Simulation summary

Q: What does r2SCAN+rVV10 give for an unsupported 6-cation-layer (001) slab cleaved from ferroelectric o-Hf0.5Zr0.5O2 (Pca21) (polar axis c, Hf and Zr in alternate planes, 1×2 cell, with 2 × (OH⁻ added on the positive face and H⁺ added on the negative face), doped with 2 N for O and 1 O vacancy per 53 Å² cell, dopants in the outermost cation layer at the polarization's negative face) (remark: this method missed its lab check; includes a lasting rearrangement of the host; includes the doped film's leaving its phase with the dopants in the middle)?
A: The segregation energy from the film's middle (negative if favorable) is -0.733 eV per N.

Q: What does LDA on r2SCAN+rVV10 geometries give for a freestanding HfO2 membrane with (-111) faces and 6 cation layers, derived from the monoclinic P21/c polymorph (bare, doped with 1 N for O and 1 F for O per 44 Å² cell, dopants in the outermost cation layer) (remark: the same calculation in r2SCAN+rVV10 missed its lab check)?
A: The segregation energy from the film's middle (negative if favorable) is -0.760 eV per N.

Q: What does r2SCAN on r2SCAN+rVV10 geometries give for a free-standing (-111) film of 6 cation layers cut from monoclinic (P21/c) ZrO2 (bare, doped with 2 N for O and 1 O vacancy per 44 Å² cell, dopants in the second cation layer) (remark: the same calculation in r2SCAN+rVV10 missed its lab check)?
A: The segregation energy from the film's middle (negative if favorable) is -0.138 eV per N.